Calculated properties

With r2SCAN+rVV10, we obtain for an ordinary bond between two Si atoms close to where nitrided SiO₂ meets the (001) face of silicon (1.2 Å into the Si from interface 1, total charge 0, reaction: Si-Si + HCl → Si-Cl + H-Si) (remark: one path at one site in one model; a route with other bond changes is lower; more than one step, with one saddle converged; not checked against measurements) an energy of the transition state relative to the neutral site alone and HCl in the gas of 1.18 eV.